First-principles data

Within HSE06//r2SCAN+rVV10, the removal of one surface atom as SiCl2(g) on (2×1)-reconstructed Si(100) carrying one H on every dimer atom and 1.7 adsorbed HCl/nm² (simulation cell with a 1.18 nm² cross-section parallel to the surface) (remark: not checked against measurements; a rebuilt layer, which a real surface needn't reach; an upper bound) is found to have a removal energy (at the easiest site found, with any ligands taken from the surface) of 4.91 eV.